Mn₂Ti Laves phase, +1% biaxial strain in the (0001) plane by PET-OMat-S (machine-learned potential) => total energy per atom referenced to zero strain 2.201 meV/atom, ⟨σ_∥⟩ (tension positive) 2.747 GPa
ordered W₀.₅Mo₀.₅Se₀.₅Te₁.₅ [P3m1, no. 156], -1.5% biaxial strain in the (0001) plane by rev-vdW-DF2 => total energy per atom referenced to zero strain 5.973 meV/atom, ⟨σ_∥⟩ (tension positive) -2.644 GPa
MoW₂Si₆ [Fmmm, no. 69], +0.75% uniaxial strain along [001] by DFT (PBEsol) => total energy per atom referenced to zero strain 1.123 meV/atom, uniaxial stress (+ tensile, − compressive) 3.534 GPa
ordered Si₀.₅Ge₀.₅O₂ [I4₁md, no. 109], +1% uniaxial strain along [001] by PET-MAD-S 1.6 (machine-learned potential) => total energy per atom referenced to zero strain 1.389 meV/atom, uniaxial stress (+ tensile, − compressive) 5.134 GPa
ordered Sn₀.₂₅Si₀.₂₅Ge₀.₅ [P4̄m2, no. 115], +2.4% uniaxial strain along [001] by DFT (PBEsol) => total energy per atom referenced to zero strain 2.735 meV/atom, uniaxial stress (+ tensile, − compressive) 1.347 GPa
Ni₃Pd₄ [R3̄m, no. 166], +3% biaxial strain in the (0001) plane, other dimensions held by MEAM (force field) => total energy per atom referenced to zero strain 29.28 meV/atom, ⟨σ_∥⟩ (tension positive) 10.63 GPa
KSbSe₂ [P2/c, no. 13], +1.5% uniaxial strain along [001] by PET-OMat-S (machine-learned potential) => total energy per atom referenced to zero strain 0.831 meV/atom, uniaxial stress (+ tensile, − compressive) 0.495 GPa
ordered Ga₀.₇₅Al₀.₂₅P [R3m, no. 160], +2.4% biaxial strain in the (0001) plane, other dimensions held by GFN1-xTB (tight binding) => total energy per atom referenced to zero strain 12.68 meV/atom, ⟨σ_∥⟩ (tension positive) 3.596 GPa
ordered GaSe₀.₇₅S₀.₂₅ [P3m1, no. 156], -1.5% biaxial strain in the (0001) plane by PET-OMAD-S+D3(BJ) (machine-learned potential) => total energy per atom referenced to zero strain 4.100 meV/atom, ⟨σ_∥⟩ (tension positive) -2.044 GPa
ordered Hf₀.₇₅Zr₀.₂₅O₂ [Pmm2, no. 25], +1.6% biaxial strain in the (001) plane, other dimensions held by PET-OMat-S (machine-learned potential) => total energy per atom referenced to zero strain 10.29 meV/atom, ⟨σ_∥⟩ (tension positive) 8.764 GPa
PdCoFe₂ [Cmmm, no. 65], -1% biaxial strain in the (010) plane by PET-OMat-S (machine-learned potential) => total energy per atom referenced to zero strain 0.556 meV/atom, ⟨σ_∥⟩ (tension positive) -0.689 GPa
ZnCa₅O₆ [P6̄m2, no. 187], +1.5% biaxial strain in the (0001) plane by rigid-ion Morse (force field) => total energy per atom referenced to zero strain 4.278 meV/atom, ⟨σ_∥⟩ (tension positive) 2.732 GPa
B₁₂GeC₂ [Cm, no. 8], +1.2% uniaxial strain along [001] by DFT (PBEsol) => total energy per atom referenced to zero strain 1.564 meV/atom, uniaxial stress (+ tensile, − compressive) 5.561 GPa
NiCo₂RuSi₈ [R3m, no. 160], -1% biaxial strain in the (10-10) plane by PET-OMat-S (machine-learned potential) => total energy per atom referenced to zero strain 1.582 meV/atom, ⟨σ_∥⟩ (tension positive) -1.886 GPa
Ta₂HfC₃ [C2/m, no. 12], +1.5% uniaxial strain along [010] by PET-OMat-S (machine-learned potential) => total energy per atom referenced to zero strain 3.447 meV/atom, uniaxial stress (+ tensile, − compressive) 6.317 GPa
anti-rutile dititanium nitride, -2.4% biaxial strain in the (001) plane, other dimensions held by MACE-MPA-0 (machine-learned potential) => total energy per atom referenced to zero strain 22.54 meV/atom, ⟨σ_∥⟩ (tension positive) -13.15 GPa